Computed values

At the r2SCAN meta-GGA level, Mg7Bi [P-6m2] shows an occupation n_6s per Bi atom of 1.9, a barycentre of the filled part of the Bi 6s band referenced to the Fermi energy of -11.48 eV, an occupation n_6p per Bi atom of 4.6 and a barycentre of the filled part of the Bi 6p band referenced to the Fermi energy of -3.37 eV.
At the r2SCAN+rVV10 level, Ag2GaTe3 [Cc] shows a formation energy from the elements of -0.17 eV atom⁻¹.
According to r2SCAN+rVV10, C14H9BrO3S [No. 4] has a mean Bader charge on carbon atoms of 0.17 e, a mean Bader charge on hydrogen atoms of 0.09 e, a mean Bader charge on oxygen atoms of -1.15 e, a mean Bader charge on sulfur atoms of 0.37 e and a mean Bader charge on bromine atoms of -0.06 e.
According to r2SCAN meta-GGA, CSn2Zr6 [No. 225] has an electronic density of states at the Fermi level N(EF) of 0.35 per eV per atom.
According to r2SCAN meta-GGA, Ba5O21Yb8Zn4 [No. 87] has a formation energy from the elements of -2.93 eV atom⁻¹.
At the r2SCAN meta-GGA level, Ca2CuZn3 [No. 69] shows an occupation n_3d per Cu atom of 9.9, a barycentre of the filled part of the Cu 3d band referenced to the Fermi energy of -2.93 eV, an occupation n_3d per Zn atom of 10 and a barycentre of the filled part of the Zn 3d band referenced to the Fermi energy of -7.39 eV.
At the r2SCAN meta-GGA level, NaPtIrO4 [Imma] shows an energy above the hull (EAH) of 99 meV atom⁻¹, an E_coh per atom of 4.58 eV atom⁻¹, a theoretical density of 8.89 g cm⁻³ and a formation energy with SOC of -0.993 eV atom⁻¹.
According to r2SCAN meta-GGA, Fe9LaSc2 [No. 166] has an electronic density of states at the Fermi level N(EF) of 0.64 per eV per atom.
According to r2SCAN meta-GGA, Ni2Ti2Zn3 [No. 166] has a NN Ni–Zn separation of 2.38 Å, a NN Ti–Ni separation of 2.45 Å and a NN Zn–Zn separation of 2.53 Å.
At the r2SCAN meta-GGA level, Au2Ca3 [No. 148] shows an avg. Bader vol. (Ca) of 16.6 Å3 and an avg. Bader vol. (Au) of 44.3 Å3.
According to r2SCAN with spin–orbit coupling, Br8Ge3Mn [No. 166] has a MCA constant of 0.0043 MJ/m³ and a magnetocrystalline anisotropy (MCA) of 0.0093 meV per magnetic atom.
According to HSE06 hybrid DFT, Sr2PdTiO6 [Fm-3m] has a calculated minimum vertical gap between the valence and conduction bands of 2.40 eV and a calculated band gap including spin-orbit coupling of 2.36 eV.
At the r2SCAN meta-GGA level, AgNi4Y [No. 216] shows a saturation magnetisation μ_0M_s of 0.20 T and a spin polarization at EF of -70 %.
According to r2SCAN+rVV10, C2H8Cl5Hg2N [No. 14] has a DOS effective mass md* of the conduction band of 0.76 m0, a Nc at 300 K of 1.7e+19 cm^-3, a gap to the next-higher conduction band of 0.29 eV, a mh* of 3.0 m0, a density-of-states mass md* for holes of 3.8 m0 and a valence-band effective DOS at 300 K of 1.8e+20 cm^-3.
According to r2SCAN meta-GGA, C2Cl5Pr4 [No. 71] has an elastic modulus c11 of 86.1 GPa, an elastic modulus c12 of 38.7 GPa, an elastic modulus c13 of 4.3 GPa, an elastic modulus c22 of 85.0 GPa, an elastic modulus c23 of 13.2 GPa and an elastic modulus c33 of 81.8 GPa.
According to r2SCAN meta-GGA, Co2CuFeN [No. 123] has a net magnetization of 1.17 Bohr magnetons per atom.